Computed values

a free-standing (001) film of 6 cation layers cut from polar orthorhombic (Pca21) HfO2, polar axis c, with 1 HF taken up on each face per 26 Å² cell, faces named by its polarization as cut | r²SCAN on r²SCAN+rVV10 geometries (remark: not checked against measurements; the film left that phase as it relaxed, and what it became depends on the search; sensitive to the arrangement of H) | ΔE$_{vac}$ (P+ surface minus P− surface) -0.25 eV
polar o-phase (Pca21) Hf$_{0.5}$Zr$_{0.5}$O$_2$ (111) film with 5 layers of metal ions and vacuum on both sides, polar axis: c, cation order: alternating Hf/Zr planes, biaxial strain: -1.5%, adsorbates: none | PBEsol on r²SCAN+rVV10 geometries (remark: not checked against measurements; it may have no barrier to the lower form; only metastable) | ΔE$_{vac}$ (P+ surface minus P− surface) -1.96 eV